| Formula | System | Method | Remark | Result |
|---|---|---|---|---|
| amorphous In-Ga oxide (In:Ga = 3:1) | In atom (bonded to 5 O and 1 H; to 5 O without the defect; 2.31 Å from the defect) at an O vacancy with one H 2.6 Å away (charge -1; as H on metal; the missing O was bonded to 3 In; the metals nearest to the vacant site are In at 1.6 Å, In at 2.2 Å, In at 2.5 Å, In at 2.8 Å and Ga at 3.0 Å) | HSE06 on r²SCAN geometries | such values missed their lab check, which had only other elements; a learned potential made the glass; it may ionize in a larger cell; metals trap two of the electrons, and in HSE06 such forms are almost never as stable as charge +1 | quadrupole coupling C_Q of ¹¹⁵In 311 MHz |
| a-In-Zn-O (cation ratio In:Zn = 2:1) | In atom (bonded to 4 O; 2.57 Å from the defect) at interstitial H (charge +1; as a hydroxyl; nearest metals In at 2.6 Å, In at 2.6 Å, In at 2.6 Å, In at 2.7 Å and Zn at 2.8 Å) | LAK on r²SCAN geometries | such values missed their lab check, which had only other elements; a learned potential made the glass; includes a lasting rearrangement of the glass; the sign means little, as η is near 1 | quadrupole coupling C_Q of ¹¹⁵In -393 MHz |
| a-InGaZnO (In:Ga:Zn = 5:1:6) | In atom (bonded to 5 O; 2.41 Å from the defect) at interstitial H (charge +1; as a hydroxyl; nearest metals In at 2.4 Å, Zn at 2.5 Å, In at 2.6 Å, In at 2.7 Å and In at 3.0 Å) | HSE06 on r²SCAN geometries | such values missed their lab check, which had only other elements; a learned potential made the glass | quadrupole coupling C_Q of ¹¹⁵In 53 MHz |
| a-InGaZnO (In:Ga:Zn = 3:1:2) | In atom (bonded to 6 O; 3.96 Å from the defect) at interstitial H (charge -1; as H on metal; nearest metals Zn at 1.7 Å, In at 1.9 Å, In at 2.2 Å, In at 2.8 Å and In at 3.2 Å) | LAK on r²SCAN geometries | such values missed their lab check, which had only other elements; a learned potential made the glass; usually not the lowest form at this charge; the sign means little, as η is near 1 | quadrupole coupling C_Q of ¹¹⁵In 130 MHz |
| a-In-Ga-O (cation ratio In:Ga = 1:2) | In atom (with a share of the trapped electrons; neighbours O at 2.14, 2.18, 2.25 and 2.31 Å; nearest metal Ga at 2.71 Å; 1.82 Å from the defect) at an O vacancy (charge 0; the missing O was bonded to 1 In and 2 Ga; nearest metals Ga at 1.7 Å, In at 1.8 Å, Ga at 2.4 Å, Ga at 3.4 Å and Ga at 3.4 Å) | HSE06 on r²SCAN geometries | such values missed their lab check, which had only other elements; a learned potential made the glass; it may ionize in a larger cell | quadrupole coupling C_Q of ¹¹⁵In -261 MHz; field-gradient asymmetry η 0.70 |
| a-InGaZnO (In:Ga:Zn = 4:2:3) | In atom (bonded to 5 O; 4.00 Å from the defect) at an O vacancy (charge +2; the missing O was bonded to 1 In, 1 Ga and 1 Zn; nearest metals In at 2.3 Å, Zn at 2.7 Å, Zn at 2.7 Å, Ga at 3.2 Å and Ga at 3.4 Å) | LAK on r²SCAN geometries | such values missed their lab check, which had only other elements; a learned potential made the glass; includes a lasting rearrangement of the glass | quadrupole coupling C_Q of ¹¹⁵In 194 MHz |
| amorphous In-Ga-Zn oxide (In:Ga:Zn = 3:1:1) | In atom (bonded to 5 O; 3.99 Å from the defect) at an O vacancy holding one H (charge -1; as H on metal; the missing O was bonded to 4 In; nearest metals In at 2.2 Å, In at 2.3 Å, In at 2.5 Å, In at 2.6 Å and Ga at 3.5 Å) | r²SCAN | such values missed their lab check, which had only other elements; a learned potential made the glass; it may ionize in a larger cell; metals trap two of the electrons, and in HSE06 such forms are almost never as stable as charge +1 | quadrupole coupling C_Q of ¹¹⁵In 168 MHz; field-gradient asymmetry η 0.67 |
| a-In-Ga-O (cation ratio In:Ga = 1:1) | In atom (bonded to 7 O; to 6 O without the defect; 3.60 Å from the defect) at interstitial H (charge -1; as a hydroxyl; nearest metals In at 2.4 Å, Ga at 2.6 Å, In at 2.8 Å, Ga at 3.1 Å and Ga at 3.3 Å) | LAK on r²SCAN geometries | such values missed their lab check, which had only other elements; a learned potential made the glass; metals trap two of the electrons, and in HSE06 such forms are almost never as stable as charge +1 | quadrupole coupling C_Q of ¹¹⁵In 195 MHz |
| a-In-Zn-O (cation ratio In:Zn = 1:1) | In atom (bonded to 5 O; 2.96 Å from the defect) at an O vacancy holding one H (charge +1; as H on metal; the missing O was bonded to 1 In and 3 Zn; nearest metals Zn at 2.0 Å, In at 2.2 Å, Zn at 2.3 Å, In at 3.0 Å and Zn at 3.1 Å) | r²SCAN | such values missed their lab check, which had only other elements; a learned potential made the glass; includes a lasting rearrangement of the glass | quadrupole coupling C_Q of ¹¹⁵In 246 MHz; field-gradient asymmetry η 0.10 |
| a-InGaZnO (In:Ga:Zn = 5:1:3) | In atom (bonded to 5 O; 3.41 Å from the defect) at an O vacancy holding two H (charge +2; as one H on metal and a hydroxyl; the missing O was bonded to 2 In, 1 Ga and 1 Zn; nearest metals In at 2.2 Å, Zn at 2.2 Å, In at 2.3 Å, Ga at 2.3 Å and In at 3.4 Å) | r²SCAN | such values missed their lab check, which had only other elements; a learned potential made the glass | quadrupole coupling C_Q of ¹¹⁵In 326 MHz; field-gradient asymmetry η 0.69 |
| a-In-Zn-O (cation ratio In:Zn = 5:1) | In atom (bonded to 5 O at 2.07 to 2.15 Å) (the lower in coupling of 2 such), quenched structure 4, no defects | HSE06 on r²SCAN geometries | such values missed their lab check, which had only other elements; a learned potential made the glass | quadrupole coupling C_Q of ¹¹⁵In -108 MHz |
| a-In2O3 | In atom (bonded to 6 O; 2.68 Å from the defect) at interstitial H (charge +1; as a hydroxyl; nearest metals In at 2.4 Å, In at 2.6 Å, In at 2.7 Å, In at 2.9 Å and In at 3.0 Å) | r²SCAN | such values missed their lab check, which had only other elements; a learned potential made the glass | quadrupole coupling C_Q of ¹¹⁵In 185 MHz; field-gradient asymmetry η 0.49 |
| a-InGaZnO (In:Ga:Zn = 3:2:1) | In atom (bonded to 5 O; 3.95 Å from the defect) at interstitial H (charge +1; as a hydroxyl; nearest metals Zn at 2.4 Å, In at 2.5 Å, Zn at 2.5 Å, Ga at 2.6 Å and Zn at 2.7 Å) | HSE06 on r²SCAN geometries | such values missed their lab check, which had only other elements; a learned potential made the glass | quadrupole coupling C_Q of ¹¹⁵In 304 MHz |
| amorphous In-Ga oxide (In:Ga = 2:1) | In atom (bonded to 5 O and 1 H; to 5 O without the defect; 2.28 Å from the defect) at interstitial H (charge -1; as H on metal; nearest metals Ga at 1.6 Å, In at 2.3 Å, In at 2.9 Å, In at 3.5 Å and In at 3.6 Å) | LAK on r²SCAN geometries | such values missed their lab check, which had only other elements; a learned potential made the glass; usually not the lowest form at this charge; includes a lasting rearrangement of the glass; the sign means little, as η is near 1 | quadrupole coupling C_Q of ¹¹⁵In 279 MHz |
| a-InGaZnO (In:Ga:Zn = 2:3:1) | In atom (bonded to 5 O; to 6 O without the defect; 2.78 Å from the defect) at an O vacancy holding one H (charge -1; as H on metal; the missing O was bonded to 1 In, 2 Ga and 1 Zn; nearest metals Ga at 1.6 Å, Ga at 1.8 Å, Zn at 2.5 Å, In at 2.8 Å and Ga at 3.3 Å) | LAK on r²SCAN geometries | such values missed their lab check, which had only other elements; a learned potential made the glass; metals trap two of the electrons, and in HSE06 such forms are almost never as stable as charge +1; the sign means little, as η is near 1 | quadrupole coupling C_Q of ¹¹⁵In 282 MHz |
| a-InGaZnO (In:Ga:Zn = 2:1:3) | In atom (bonded to 6 O at 2.08 to 2.40 Å), quenched structure 6, no defects | r²SCAN | such values missed their lab check, which had only other elements; a learned potential made the glass | quadrupole coupling C_Q of ¹¹⁵In 180 MHz; field-gradient asymmetry η 0.88 |
| a-InGaZnO (In:Ga:Zn = 10:1:1) | In atom (neighbours O at 2.17, 2.20, 2.21, 2.29 and 2.31 Å; H at 1.81 Å; nearest metal In at 3.36 Å; 1.81 Å from the defect) at interstitial H (charge -1; as H on metal; nearest metals In at 1.8 Å, In at 2.6 Å, In at 2.9 Å, In at 3.0 Å and In at 3.1 Å) | HSE06 on r²SCAN geometries | such values missed their lab check, which had only other elements; a learned potential made the glass; the structure isn't a minimum in HSE06; usually not the lowest form at this charge | quadrupole coupling C_Q of ¹¹⁵In -287 MHz; field-gradient asymmetry η 0.55 |
| a-InGaZnO4 model prepared by cooling at 3 K/ps | In atom (bonded to 5 O; 3.78 Å from the defect) at an O vacancy with one H 2.4 Å away (charge -1; as H on metal; the missing O was bonded to 2 Ga and 1 Zn; the metals nearest to the vacant site are Zn at 1.4 Å, Ga at 1.4 Å, Ga at 2.0 Å, Zn at 3.4 Å and Zn at 3.7 Å) | HSE06 on r²SCAN geometries | such values missed their lab check, which had only other elements; a learned potential made the glass; it may ionize in a larger cell; metals trap two of the electrons, and in HSE06 such forms are almost never as stable as charge +1 | quadrupole coupling C_Q of ¹¹⁵In -145 MHz |
| a-InGaZnO (In:Ga:Zn = 4:1:1) | In atom (bonded to 6 O at 2.07 to 2.61 Å), quenched structure 5, no defects | r²SCAN | such values missed their lab check, which had only other elements; a learned potential made the glass | quadrupole coupling C_Q of ¹¹⁵In -211 MHz; field-gradient asymmetry η 0.65 |
| amorphous In-Ga-Zn oxide (In:Ga:Zn = 2:1:2) | In atom (with a share of the trapped electrons; neighbours O at 2.19, 2.19, 2.25 and 2.29 Å; nearest metal In at 2.85 Å; 1.97 Å from the defect) at an O vacancy holding one H (charge -1; as H on metal; the missing O was bonded to 2 In and 2 Zn; nearest metals In at 2.0 Å, Zn at 2.0 Å, In at 2.1 Å, Zn at 2.3 Å and Ga at 3.4 Å) | HSE06 on r²SCAN geometries | such values missed their lab check, which had only other elements; a learned potential made the glass; it may ionize in a larger cell; metals trap two of the electrons, and in HSE06 such forms are almost never as stable as charge +1 | quadrupole coupling C_Q of ¹¹⁵In 237 MHz; field-gradient asymmetry η 0.76 |
| a-InGaZnO (In:Ga:Zn = 2:1:1) | In atom (bonded to 5 O; to 6 O without the defect; 2.42 Å from the defect) at an O vacancy (charge +2; the missing O was bonded to 3 In and 1 Zn; nearest metals In at 2.2 Å, In at 2.4 Å, In at 2.4 Å, Zn at 2.9 Å and Ga at 3.5 Å) | r²SCAN | such values missed their lab check, which had only other elements; a learned potential made the glass; includes a lasting rearrangement of the glass | quadrupole coupling C_Q of ¹¹⁵In 276 MHz; field-gradient asymmetry η 0.34 |
| a-InGaZnO (In:Ga:Zn = 1:4:1) | In atom (bonded to 6 O; 3.99 Å from the defect) at interstitial H (charge -1; as a hydroxyl; nearest metals Ga at 2.4 Å, Ga at 2.5 Å, In at 2.5 Å, Ga at 3.3 Å and Ga at 3.5 Å) | r²SCAN | such values missed their lab check, which had only other elements; a learned potential made the glass; the structure isn't a minimum in HSE06; metals trap two of the electrons, and in HSE06 such forms are almost never as stable as charge +1; includes a lasting rearrangement of the glass; the sign means little, as η is near 1 | quadrupole coupling C_Q of ¹¹⁵In 108 MHz; field-gradient asymmetry η 0.94 |